Crystal & Space group & Functional & Remark & Highest phonon wavenumber at q = 0 (without LO–TO splitting) [cm^-1] \\
\hline
Sb3N5 & C2/c & DFT-PBEsol & without LO-TO splitting & 1081 \\
Rb2BaPtO4 & I-4m2 & MACE-MPA-0 (machine-learned potential) & without LO-TO splitting & 594 \\
FeCo4Ni & P6/mmm & DFT-PBEsol & without LO-TO splitting & 312 \\
Fe3Pt8 & C2/m & EAM (force field) & without LO-TO splitting & 209 \\